crystal & space group & case & theory & remark & result \\
\hline
reaction 5 Ti(CH3)2Cp2(g) + 13 SiCl4(g) + 36 H2(g) → Ti5Si3(s) + 10 cyclo[CH(SiH3)CHCHCHCH](g) + 5 C2H4(g) + 52 HCl(g) & - & - & ωB97M-V with measured sublimation enthalpies and rev-vdW-DF2's formation energy of the solid & this method missed its lab check & reaction enthalpy at 298 K 46.24 eV \\
titanium disilicide & Cmcm & Ru at the Si position (Ru$_\text{Si}$), most stable of the symmetry-inequivalent sites, chemical-potential limits from the pure elements or the onset of spontaneous vacancies, other compounds neglected & RPBE on r2SCAN geometries & not checked against measurements & solution energy (Ti-rich, Ru from bulk Ru) -0.76 eV; solution energy (Si-rich, Ru from bulk Ru) -0.07 eV \\
non-crystalline In-Ga oxide of metal composition In:Ga = 2:1 & - & O atom (bonded to 1 In and 2 Ga; 2.54 Å from the defect) at interstitial H (charge +1; as a hydroxyl; nearest metals Ga at 2.4 Å, In at 2.6 Å, Ga at 2.8 Å, Ga at 2.9 Å and In at 3.0 Å) & r2SCAN & such values missed their lab check; a learned potential made the glass & quadrupole coupling C_Q of ¹⁷O 5.66 MHz; field-gradient asymmetry η 0.38 \\
Zn replacing Al near the interface of an amorphous Al$_2$O$_3$ layer on amorphous InGaZnO$_4$ & - & distance to interface 2 = 4.9 Å, in a-Al$_2$O$_3$, O coordination number 5 & HSE06 & one site in one model; this method missed its lab check; includes rebonding & vertical level above valence band of amorphous InGaZnO4 (charge 0 to -1) 3.09 eV; relaxation energy after the vertical transition (charge 0 to -1) 1.86 eV; mass-weighted displacement ΔQ between the charge states (0/-1) 7.0 amu^½ Å \\
reaction Ir(MeCp)(cod)* → Ir(cyclo[C(CH2)CHCHCHCH])(cod)* + H* on Ir(111) precovered with 3.7 NH per nm² & - & 1.61 nm² cell, cod: 1,5-cyclooctadiene & harmonic transition-state theory on r2SCAN+rVV10//rev-vdW-DF2 & the same calculation in rev-vdW-DF2 missed its lab check on clean surfaces' barriers; the layer has a lower arrangement that the search missed; the search may have missed a lower arrangement of the layer; may be too fast, as any rise to the separated fragments isn't counted & log10 of the forward rate constant in s⁻¹ (200 °C) 1.9; log10 of the forward rate constant in s⁻¹ (300 °C) 3.8; log10 of the forward rate constant in s⁻¹ (400 °C) 5.0 \\
polar orthorhombic (Pca21) Hf$_{0.5}$Zr$_{0.5}$O$_2$ & - & (101) layer under equibiaxial strain of +3%, one Hf$_{16}$Zr$_{16}$O$_{64}$ special quasi-random cell, domain-wall-free switching through Pbcm with oxygen displaced across the cation layers & r2SCAN+rVV10 & - & mean travel of the anions relative to the cations 0.780 Å; effective charge of an anion over its travel -2.06 e \\
N$_2$ on the bare tantalum (110) surface & - & associative (non-dissociative) adsorption at 0.81 nm⁻² & RPBE & the same calculation in r2SCAN+rVV10 missed its lab check & adsorption energy (negative if bound) -2.41 eV \\
non-crystalline Ga-Zn oxide of metal composition Ga:Zn = 1:1 & - & O atom (bonded to 1 Ga and 3 Zn; 3.87 Å from the defect) at an O vacancy (charge 0; the missing O was bonded to 2 Ga and 1 Zn; nearest metals Ga at 1.4 Å, Zn at 1.9 Å, Ga at 2.0 Å, Ga at 3.3 Å and Ga at 3.4 Å) & LAK on r2SCAN geometries & such values missed their lab check; a learned potential made the glass; the sign means little, as η is near 1 & quadrupole coupling C_Q of ¹⁷O -2.62 MHz \\
GeS$_2$ glass & - & reaction S-S + H2 → S-H + H-S of one molecule with one S-S bond, at one 2.05 Å bond picked for a low transition state and as typical, with the attacked S bonded to 1 S and 1 Ge, and the leaving S to 1 S and 1 Ge at an angle of 100° to the bond & r2SCAN+rVV10 & a learned potential made the glass; includes a lasting rearrangement of the glass & zero-point correction to the energy of the molecule beside the bond before it reacts (relative to the free gas and the empty glass) 0.07 eV; zero-point correction to the reaction energy (from the free gas and the empty glass) 0.16 eV \\
wurtzite gallium mononitride & - & F in an interstitial position next to Si at the Ga position (F$_\text{i}$–Si$_\text{Ga}$), charge 0, Cs symmetry, local vibrational mode: the 9th highest of 10 found about its light atoms, in a phonon gap & r2SCAN & its lab check passed, but had no case like this; further local modes may be missing & isotope shift of the harmonic wavenumber (³⁰Si in place of ²⁸Si at the defect's Si) -3.3 cm-1 \\
non-crystalline In-Zn oxide of metal composition In:Zn = 5:1 & - & O atom (bonded to 3 In; 3.28 Å from the defect) at interstitial H (charge -1; as H on metal; nearest metals In at 1.9 Å, In at 2.0 Å, Zn at 2.7 Å, In at 3.2 Å and In at 3.4 Å) & r2SCAN & such values missed their lab check; a learned potential made the glass; usually not the lowest form at this charge & quadrupole coupling C_Q of ¹⁷O 5.49 MHz; field-gradient asymmetry η 0.10 \\
otherwise H-covered Ge(001)-2×1 & - & band of the antisymmetric B-H stretch of BH2 bonded to two Ge (one mode per cell) at the reacting site after the step B2H6(g) → BH3* + BH3(g) (at the two atoms of one dimer (bare Ge and bare Ge)), 2.6 nm² cell & rev-vdW-DF2 & the product may have lower forms & harmonic wavenumber 2564 cm-1 \\
hydroxylated wurtzite ZnO(0001), with 5.6 bridging OH per nm² & - & surface Zn atom (bonded to 3 O, and to O of the adsorbate; 1.2 Å below the adsorbate-free surface's top heavy atom) beside reacted H2O2 (split into HO2 (on Zn) and H (on O)), coverage 0.92 per nm² & r2SCAN+rVV10 & the slab has an unscreened polarization field; other products may be lower & shortest bond length Zn-O 1.98 Å; longest bond length Zn-O 2.01 Å; bond length Zn-O (to the adsorbate) 1.99 Å \\
one He atom on free-standing monolayer 1H-MoS2 with a vacancy of one Mo and three of its S neighbours (cut from the upper face) & - & in its physisorption well on the upper side & r2SCAN+rVV10 & the defect has reconstructed, with an atom moved to another site & calculated gap between the filled and empty levels at Γ (in a periodic sheet of 77 atoms) 0.99 eV \\
niobium(III) nitride & P-6m2 & migration of the Be interstitial & PBEsol on r2SCAN geometries & not checked against measurements & migration barrier (within the (001) plane) 4.85 eV; upper bound on the migration barrier (in all three dimensions) 5.38 eV; solution energy at the highest saddle (against bulk Be) 7.01 eV \\
dipalladium silicide & P-62m & Pt at the Pd position (Pt$_\text{Pd}$), energetically preferred site among the inequivalent ones & PBEsol on r2SCAN geometries & not checked against measurements & solution energy (against bulk Pt and bulk Pd) -0.04 eV \\